| Crystal | Symmetry | Case | Theory | Remark | Surface formation energy [J m-2] |
|---|---|---|---|---|---|
| Be2SeTe | I-42d | (110) surface, 7.6 Å film | HSE06 | - | 0.46 |
| trigonal Ti2NbAl3 | No. 164 | (11-20) surface plane, film 6.8 angstroms in thickness | LDA | doubtful: it includes the strain energy of another functional's geometry | 1.97 |
| trigonal strontium arsenide (Sr3As2) | No. 164 | (0001) surface plane, film 20.2 angstroms in thickness | WC | doubtful: it includes the strain energy of another functional's geometry | 0.51 |
| rhombohedral MgCdTe2 | No. 160 | (11-20) surface plane, film 6.9 angstroms in thickness | LDA | doubtful: it includes the strain energy of another functional's geometry | 0.44 |
| TaVN | P3m1 | (11-20) surface, 6.0 Å film | HSE06 | doubtful: it includes the strain energy of another functional's geometry | 2.98 |
| trigonal Hf2Ni4ZnAl | No. 164 | (10-10) surface plane, film 7.0 angstroms in thickness | PBEsol | - | 2.64 |
| L12 Pd3Sn | No. 221 | (311) surface plane, film 3.6 angstroms in thickness | PBEsol | - | 1.68 |
| hexagonal BaAuO2 | No. 194 | (11-20) surface plane, film 6.3 angstroms in thickness | PBEsol | - | 0.39 |
| alpha-TeO2 | P41212 | (100) surface, 12.1 Å film | PBEsol | - | 0.47 |
| orthorhombic MnFe2Ni3 | No. 38 | (110) surface plane, film 6.1 angstroms in thickness | HSE06 | doubtful: it includes the strain energy of another functional's geometry | 1.85 |
| Co2Ge3O8 | C2/m | (100) surface, 14.3 Å film | PET-OMat-S (machine-learned potential) | - | 0.47 |
| Y3Sc2InN6 | Cmmm | (010) surface, 14.2 Å film | SevenNet-0 (machine-learned potential) | - | 1.00 |